With r2SCAN, we obtain for Cr<sub>3</sub>InSe<sub>3</sub> (space group P6<sub>3</sub>/m, No. 176) a m<sub>e</sub>* (DOS) of 1.2 m₀, an effective density of states in the conduction band at 300 K of 3.3e+19 per cm³, an energy separation to the next conduction band of the same spin of 0.01 eV, an effective mass of a hole (m*<sub>h</sub>) of 6.2 m₀, a valence band DOS mass of 8.7 m₀ and an effective density of states at the valence band edge at 300 K of 6.4e+20 per cm³.

Calculations on MgSeO<sub>3</sub>·6H<sub>2</sub>O (space group R3, No. 146) with r²SCAN+rVV10 yield a m<sub>e</sub>* (DOS) of 6.6 m₀, an effective density of states in the conduction band at 300 K of 4.3e+20 per cm³, an energy separation to the next conduction band of 0.09 eV, an effective mass of a hole (m*<sub>h</sub>) of 9.5 m₀, a valence band DOS mass of 24 m₀ and an effective density of states at the valence band edge at 300 K of 2.9e+21 per cm³.

With r²SCAN+rVV10, we obtain for VTlRb<sub>2</sub>Se<sub>4</sub> (space group I-42m, No. 121) a m<sub>e</sub>* (DOS) of 1.4 m₀, an effective density of states in the conduction band at 300 K of 4.3e+19 per cm³, an energy separation to the next conduction band of 0.56 eV, an effective mass of a hole (m*<sub>h</sub>) of 1.3 m₀, a valence band DOS mass of 5.2 m₀ and an effective density of states at the valence band edge at 300 K of 2.9e+20 per cm³.

With r²SCAN+rVV10, we obtain for ZnSrBaS<sub>3</sub> (space group Pnma, No. 62) a m<sub>e</sub>* (DOS) of 0.52 m₀, an effective density of states in the conduction band at 300 K of 9.5e+18 per cm³, an energy separation to the next conduction band of 0.08 eV, an effective mass of a hole (m*<sub>h</sub>) of 1.5 m₀, a valence band DOS mass of 2.1 m₀ and an effective density of states at the valence band edge at 300 K of 7.9e+19 per cm³.

Calculations on C<sub>15</sub>H<sub>12</sub>Cl<sub>2</sub>N<sub>2</sub>O<sub>2</sub> (space group P-1, No. 2) with r²SCAN+rVV10 yield a m<sub>e</sub>* (DOS) of 13 m₀, an effective density of states in the conduction band at 300 K of 1.2e+21 per cm³, an energy separation to the next conduction band of 0.01 eV, an effective mass of a hole (m*<sub>h</sub>) of 16 m₀, a valence band DOS mass of 9.0 m₀ and an effective density of states at the valence band edge at 300 K of 6.8e+20 per cm³.

Calculations on Tl2NpO2F4 (space group C2/m) with r2SCAN yield a m<sub>e</sub>* (DOS) of 16 m₀, an effective density of states in the conduction band at 300 K of 1.6e+21 per cm³, an energy separation to the next conduction band of the same spin of 0.04 eV, a spin splitting between the conduction band edges of 0.21 eV, a valence band DOS mass of 14 m₀ and an effective density of states at the valence band edge at 300 K of 1.3e+21 per cm³.

With r2SCAN, we obtain for CsSbTeO6 (space group Imma) a m<sub>e</sub>* (DOS) of 0.29 m₀, an effective density of states in the conduction band at 300 K of 3.9e+18 per cm³, an energy separation to the next conduction band of 4.28 eV, an effective mass of a hole (m*<sub>h</sub>) of 2.7 m₀, a valence band DOS mass of 5.4 m₀ and an effective density of states at the valence band edge at 300 K of 3.1e+20 per cm³.

Calculations on AlZnGd<sub>3</sub>S<sub>7</sub> (space group P6<sub>3</sub>, No. 173) with r2SCAN yield a m<sub>e</sub>* (DOS) of 13 m₀, an effective density of states in the conduction band at 300 K of 1.2e+21 per cm³, an energy separation to the next conduction band of the same spin of 0.01 eV, an effective mass of a hole (m*<sub>h</sub>) of 1.2 m₀, a valence band DOS mass of 1.6 m₀ and an effective density of states at the valence band edge at 300 K of 5.1e+19 per cm³.

With r2SCAN, we obtain for K<sub>2</sub>Cu<sub>3</sub>Se<sub>4</sub>O<sub>12</sub> (space group P-1, No. 2) a m<sub>e</sub>* (DOS) of 16 m₀, an effective density of states in the conduction band at 300 K of 1.6e+21 per cm³, an energy separation to the next conduction band of the same spin of 0.11 eV, an effective mass of a hole (m*<sub>h</sub>) of 27 m₀, a valence band DOS mass of 12 m₀ and an effective density of states at the valence band edge at 300 K of 1e+21 per cm³.

With r²SCAN+rVV10, we obtain for C<sub>14</sub>H<sub>10</sub>N<sub>2</sub>O (space group P-1, No. 2) a m<sub>e</sub>* (DOS) of 6.0 m₀, an effective density of states in the conduction band at 300 K of 3.7e+20 per cm³, an energy separation to the next conduction band of 0.06 eV, an effective mass of a hole (m*<sub>h</sub>) of 10 m₀, a valence band DOS mass of 7.6 m₀ and an effective density of states at the valence band edge at 300 K of 5.2e+20 per cm³.

Calculations on LiNa<sub>5</sub>Br<sub>6</sub> (space group C2/m, No. 12) with r²SCAN+rVV10 yield a m<sub>e</sub>* (DOS) of 0.33 m₀, an effective density of states in the conduction band at 300 K of 4.8e+18 per cm³, an energy separation to the next conduction band of 1.54 eV, an effective mass of a hole (m*<sub>h</sub>) of 2.3 m₀, a valence band DOS mass of 5.4 m₀ and an effective density of states at the valence band edge at 300 K of 3.1e+20 per cm³.

Calculations on MgS<sub>2</sub> (space group Pa-3, No. 205) with r2SCAN yield a m<sub>e</sub>* (DOS) of 3.8 m₀, an effective density of states in the conduction band at 300 K of 1.9e+20 per cm³, an energy separation to the next conduction band of 0.15 eV, an effective mass of a hole (m*<sub>h</sub>) of 1.1 m₀, a valence band DOS mass of 4.2 m₀ and an effective density of states at the valence band edge at 300 K of 2.2e+20 per cm³.

With r2SCAN, we obtain for Sr2Sb2O2Se3 (space group C2/m) a m<sub>e</sub>* (DOS) of 0.68 m₀, an effective density of states in the conduction band at 300 K of 1.4e+19 per cm³, an energy separation to the next conduction band of 0.62 eV, an effective mass of a hole (m*<sub>h</sub>) of 0.37 m₀, a valence band DOS mass of 0.53 m₀ and an effective density of states at the valence band edge at 300 K of 9.7e+18 per cm³.

With r2SCAN, we obtain for V<sub>2</sub>UPbO<sub>9</sub> (space group P2<sub>1</sub>/c, No. 14) a m<sub>e</sub>* (DOS) of 33 m₀, an effective density of states in the conduction band at 300 K of 4.7e+21 per cm³, an energy separation to the next conduction band of 0.00 eV, an effective mass of a hole (m*<sub>h</sub>) of 3.2 m₀, a valence band DOS mass of 3.7 m₀ and an effective density of states at the valence band edge at 300 K of 1.8e+20 per cm³.

With r²SCAN+rVV10, we obtain for K2LiTiAs2 (space group Ibam) a m<sub>e</sub>* (DOS) of 4.0 m₀, an effective density of states in the conduction band at 300 K of 2e+20 per cm³, an energy separation to the next conduction band of the same spin of 0.30 eV, an effective mass of a hole (m*<sub>h</sub>) of 9.1 m₀, a valence band DOS mass of 12 m₀ and an effective density of states at the valence band edge at 300 K of 1e+21 per cm³.

With r2SCAN, we obtain for K<sub>3</sub>SnHF<sub>8</sub> (space group C2/c, No. 15) a m<sub>e</sub>* (DOS) of 0.80 m₀, an effective density of states in the conduction band at 300 K of 1.8e+19 per cm³, an energy separation to the next conduction band of 0.89 eV, an effective mass of a hole (m*<sub>h</sub>) of 16 m₀, a valence band DOS mass of 16 m₀ and an effective density of states at the valence band edge at 300 K of 1.7e+21 per cm³.

With r2SCAN, we obtain for AcAsO<sub>3</sub> (space group P2<sub>1</sub>/m, No. 11) a m<sub>e</sub>* (DOS) of 2.1 m₀, an effective density of states in the conduction band at 300 K of 7.7e+19 per cm³, an energy separation to the next conduction band of 0.84 eV, an effective mass of a hole (m*<sub>h</sub>) of 1.3 m₀, a valence band DOS mass of 2.8 m₀ and an effective density of states at the valence band edge at 300 K of 1.2e+20 per cm³.

Calculations on WCs<sub>2</sub>SCl<sub>5</sub> (space group I4mm, No. 107) with r²SCAN+U+rVV10 yield a m<sub>e</sub>* (DOS) of 4.9 m₀, an effective density of states in the conduction band at 300 K of 2.8e+20 per cm³, an energy separation to the next conduction band of the same spin of 0.04 eV, an effective mass of a hole (m*<sub>h</sub>) of 12 m₀, a valence band DOS mass of 7.1 m₀ and an effective density of states at the valence band edge at 300 K of 4.7e+20 per cm³.

With r2SCAN, we obtain for Gd<sub>2</sub>O<sub>2</sub>CN<sub>2</sub> (space group P6<sub>3</sub>/mmc, No. 194) a m<sub>e</sub>* (DOS) of 7.9 m₀, an effective density of states in the conduction band at 300 K of 5.5e+20 per cm³, an energy separation to the next conduction band of the same spin of 0.00 eV, an effective mass of a hole (m*<sub>h</sub>) of 3.0 m₀, a valence band DOS mass of 6.5 m₀ and an effective density of states at the valence band edge at 300 K of 4.1e+20 per cm³.

Calculations on CsP<sub>2</sub>IO<sub>8</sub> (space group C2/m, No. 12) with r2SCAN yield a m<sub>e</sub>* (DOS) of 4.6 m₀, an effective density of states in the conduction band at 300 K of 2.5e+20 per cm³, an energy separation to the next conduction band of 0.39 eV, an effective mass of a hole (m*<sub>h</sub>) of 2.7 m₀, a valence band DOS mass of 4.8 m₀ and an effective density of states at the valence band edge at 300 K of 2.6e+20 per cm³.

Calculations on V<sub>2</sub>AlLaO<sub>8</sub> (space group P-3m1, No. 164) with r2SCAN yield a m<sub>e</sub>* (DOS) of 18 m₀, an effective density of states in the conduction band at 300 K of 1.8e+21 per cm³, an energy separation to the next conduction band of 0.00 eV, an effective mass of a hole (m*<sub>h</sub>) of 2.0 m₀, a valence band DOS mass of 3.3 m₀ and an effective density of states at the valence band edge at 300 K of 1.5e+20 per cm³.

With r²SCAN+U, we obtain for CrMnCoO<sub>4</sub> (space group P4<sub>1</sub>22, No. 91) a m<sub>e</sub>* (DOS) of 1.6 m₀, an effective density of states in the conduction band at 300 K of 5.2e+19 per cm³, an energy separation to the next conduction band of the same spin of 0.05 eV, an effective mass of a hole (m*<sub>h</sub>) of 5.8 m₀, a valence band DOS mass of 4.2 m₀ and an effective density of states at the valence band edge at 300 K of 2.1e+20 per cm³.

Calculations on K<sub>3</sub>TeO<sub>4</sub>F (space group P-43m, No. 215) with r2SCAN yield a m<sub>e</sub>* (DOS) of 0.78 m₀, an effective density of states in the conduction band at 300 K of 1.7e+19 per cm³, an energy separation to the next conduction band of 3.54 eV, an effective mass of a hole (m*<sub>h</sub>) of 10 m₀, a valence band DOS mass of 34 m₀ and an effective density of states at the valence band edge at 300 K of 4.9e+21 per cm³.

With r²SCAN+rVV10, we obtain for CsSb (space group P2<sub>1</sub>2<sub>1</sub>2<sub>1</sub>, No. 19) a m<sub>e</sub>* (DOS) of 0.56 m₀, an effective density of states in the conduction band at 300 K of 1e+19 per cm³, an energy separation to the next conduction band of 0.35 eV, an effective mass of a hole (m*<sub>h</sub>) of 0.98 m₀, a valence band DOS mass of 2.2 m₀ and an effective density of states at the valence band edge at 300 K of 7.9e+19 per cm³.